Simulation summary

1. Mo2S3Se (Pm): r2SCAN+rVV10 enthalpy of formation -0.99 eV per atom
2. PdGaSn (F-43m): r2SCAN enthalpy of formation -0.39 eV per atom
3. Zr<sub>2</sub>TiPt (P4/mmm): LDA enthalpy of formation -0.54 eV per atom
4. In<sub>3</sub>AlP<sub>2</sub>N<sub>2</sub> (Pmm2): r2SCAN enthalpy of formation -0.27 eV per atom
5. TlSiP (R3m): r2SCAN enthalpy of formation 0.16 eV per atom
6. In2GeBi2 (C2/m): HSE06 (remark: doubtful) enthalpy of formation 0.15 eV per atom
7. CsLiHgTe2 (I-4m2): r2SCAN enthalpy of formation -0.93 eV per atom
8. Ca<sub>4</sub>ZnCdAs<sub>4</sub> (Cm): PBEsol enthalpy of formation -0.97 eV per atom
9. LuAgO (P4/nmm): WC enthalpy of formation -2.06 eV per atom
10. ZrGeS2Se2 (P-3m1): RPA@r2SCAN (remark: doubtful: it includes the strain energy of another functional's geometry) enthalpy of formation -0.96 eV per atom
11. La<sub>5</sub>Te (P4/mmm): LAK (remark: doubtful: it includes the strain energy of another functional's geometry) enthalpy of formation -0.45 eV per atom
12. Nb4Se3S5 (Cm): LDA (remark: doubtful: it includes the strain energy of another functional's geometry) enthalpy of formation -1.04 eV per atom
13. ordered Ge<sub>0.625</sub>Si<sub>0.375</sub> (Cm): HSE06 enthalpy of formation 0.02 eV per atom
14. K<sub>2</sub>AlGaTe<sub>4</sub> (I-42m): LDA enthalpy of formation -0.78 eV per atom
15. Ta<sub>2</sub>Nb<sub>3</sub>V (R-3m): HSE06 enthalpy of formation 0.02 eV per atom
16. CsKH2 (R3m): HSE06 enthalpy of formation -0.17 eV per atom